DFT results

BiMoO4Br (space group C2/m) by hybrid DFT (HSE06) => theoretical energy gap 3.67 eV
zinc-blende GaP (space group F-43m) by GW (G0W0 from r²SCAN) => theoretical energy gap 2.42 eV [measured: band gap 2.26 eV (cubic, 300 K)]